Computed values

crystal & case & functional & remark & energy change on segregation from the lowest-energy site in bulk Cu (negative if energetically favourable) [eV] \\
\hline
B diffusion along the coincidence interface of Cu(111) with Ti-terminated TiN(111) & matched at 4:3 surface cells, rotated by 30°, TiN strained by -2.4% and -2.4% & RPBE & the same calculation in r2SCAN missed its lab check; an idealized interface & -1.25 \\
Bi diffusion along the coincidence interface of Cu(111) with Si-terminated 3C-SiC(111) & matched at 13:9 surface cells, rotated by 13.9°, SiC strained by -1.4% and -1.4% & r²SCAN & this method missed its lab check; an idealized interface & -0.65 \\